Simulation summary

Within GGA-PBEsol, tetragonal As3 Ge1 La2 Pd4 (P-4m2) is found to have an electronic density of states near the Fermi level (within about 0.4 eV) of 0.426 states/eV per atom.
The (110) surface of ZrTiPd2 (P4/mmm) (8.7 Å film) was studied in HSEsol, where its electronic density of states near the Fermi level (within about 0.2 eV) equals 0.780 states/eV per atom.